{"formula": "amorphous InGaZnO4 of low density (5.24 g/cm³)", "case": "O atom (bonded to 1 In, 1 Ga and 1 Zn at 1.84 to 2.18 Å), defect-free, quenched sample 2", "xc": "HSE06 on r²SCAN geometries", "remark": "such values missed their lab check; a learned potential made the glass", "¹⁷O NMR quadrupolar coupling parameter C_Q [MHz]": -4.53}